formula, system, functional, remark, harmonic wavenumber [cm-1]
low-cristobalite SiO₂(101) (single-silanol coverage: 4.9 nm⁻²), "gain peak (mostly the bend of OH bonded to Hf and Si) in the infrared difference spectrum (after less before, reacting groups only, field normal to the surface, 20 cm-1 line width) of the step O-Hf(C5H5)(OH)2* + H2O → O-Hf(OH)3* + CpH (earlier: HfCp(NMe2)3 binds at O-H and loses NMe2 as HNMe2, then H2O replaces the grafted group's NMe2 with OH, releasing HNMe2 (twice)), in-plane cell area of 1.6 nm²", r2SCAN+rVV10, such values missed their lab check in r2SCAN+rVV10; the product may have lower forms, 1113